ordered GeTe0.25Se0.75 (R3m), at 2 GPa by LDA => volume 21.9 Å³/atom
wurtzite AlN (P63mc), +1.2% uniaxial strain along [0001] by PBEsol => lowest optical phonon at the zone centre (negative if imaginary) 232.5 cm⁻¹, mean electronic relative permittivity 4.582, long-wavelength refractive index (mean over directions) 2.141, birefringence (extraordinary less ordinary index) 0.058; vs experimental value: unstrained AlN (P63mc): electronic permittivity = 4.6; unstrained AlN (wurtzite, P63mc): refractive index = 2.1 (at 555 nm, 300 K)